Calculated properties

| Compound | Case | Method | Remark | Result |
|---|---|---|---|---|
| bare (110) face of molybdenum | inhibitor layer of HCOOH (bound by HCOOH → CHO2* + ½ H2), slab cell with a surface area of 1.54 nm² | optB88-vdW//r2SCAN+rVV10 | r2SCAN+rVV10 missed its lab check on layers' densities and losses; the full layer is bonded otherwise than a lone molecule | differential adsorption reaction energy per molecule, 6.5 → 7.2 molecules/nm² (negative = exothermic) -2.08 eV |
| Cu(100) (clean surface) | ordered monolayer of the phosphonic acid C6H7O3P (R-PO(OH)2 → RPO3H* + ½ H2, R = phenyl) | optB88-vdW on rev-vdW-DF2 geometries | not checked against measurements; a small difference, which magnifies errors | differential reaction energy per molecule from 3.94 to 4.51 molecules/nm² (negative = favorable) -1.9 eV |